r2SCAN gives CrFe14Ir (space group Cmmm) a mean Bader charge (Cr) of 0.57 e, a mean Bader charge (Fe) of 0.05 e and a mean Bader charge (Ir) of -1.31 e.
r2SCAN+U predicts that MnSbF4 (space group I4_1/amd) has a mean Bader charge (Mn) of 1.53 e, a mean Bader charge (Sb) of 1.66 e and a mean Bader charge (F) of -0.80 e.
r2SCAN predicts that Ba8Ag2Al (space group Cm) has a mean Bader charge (Ba) of 0.69 e, a mean Bader charge (Ag) of -1.74 e and a mean Bader charge (Al) of -2.08 e.
r2SCAN predicts that TiVMoZn (space group P4mm) has a mean Bader charge (Ti) of 1.15 e, a mean Bader charge (V) of 0.66 e, a mean Bader charge (Mo) of -0.95 e and a mean Bader charge (Zn) of -0.86 e.
r2SCAN predicts that Ce2VWN6 (space group P21/c) has a mean Bader charge (Ce) of 2.10 e, a mean Bader charge (V) of 2.02 e, a mean Bader charge (W) of 2.52 e and a mean Bader charge (N) of -1.46 e.
r2SCAN predicts that V5RuGa2 (space group P-4m2) has a mean Bader charge (V) of 0.57 e, a mean Bader charge (Ru) of -1.29 e and a mean Bader charge (Ga) of -0.78 e.
r2SCAN+rVV10 predicts that AsSAt (space group P2_1/c) has a mean Bader charge (As) of 0.70 e, a mean Bader charge (S) of -0.58 e and a mean Bader charge (At) of -0.12 e.
r2SCAN predicts that Ca2Pd5Ga2Al (space group P4/mbm) has a mean Bader charge (Ca) of 1.38 e, a mean Bader charge (Pd) of -0.96 e, a mean Bader charge (Ga) of 0.26 e and a mean Bader charge (Al) of 1.54 e.
r2SCAN predicts that TiV2Pd (space group Ama2) has a mean Bader charge (Ti) of 1.09 e, a mean Bader charge (V) of 0.44 e and a mean Bader charge (Pd) of -1.97 e.
r2SCAN+rVV10 predicts that C9H6OS (space group Pc) has a mean Bader charge (C) of 0.06 e, a mean Bader charge (H) of 0.08 e, a mean Bader charge (O) of -1.20 e and a mean Bader charge (S) of 0.14 e.
r2SCAN gives SrCaLa2Rh (space group P4/mmm) a mean Bader charge (Sr) of 0.68 e, a mean Bader charge (Ca) of 1.18 e, a mean Bader charge (La) of 0.34 e and a mean Bader charge (Rh) of -2.55 e.
r2SCAN predicts that Y4PdAl3 (space group P4/mmm) has a mean Bader charge (Y) of 1.43 e, a mean Bader charge (Pd) of -1.76 e and a mean Bader charge (Al) of -1.33 e.
r2SCAN+rVV10 gives Cs3AcPu2S6 (space group C2/m) a mean Bader charge (Cs) of 0.78 e, a mean Bader charge (Ac) of 2.05 e, a mean Bader charge (Pu) of 1.84 e and a mean Bader charge (S) of -1.35 e.
r2SCAN+rVV10 gives Tl5I4Br (space group Immm) a mean Bader charge (Tl) of 0.60 e, a mean Bader charge (I) of -0.59 e and a mean Bader charge (Br) of -0.68 e.
r2SCAN+rVV10 predicts that Po2Se3S (space group C2/m) has a mean Bader charge (Po) of 1.21 e, a mean Bader charge (Se) of -0.56 e and a mean Bader charge (S) of -0.73 e.
r2SCAN+rVV10 gives Pd3AuBi8 (space group R-3) a mean Bader charge (Pd) of -0.54 e, a mean Bader charge (Au) of -0.69 e and a mean Bader charge (Bi) of 0.29 e.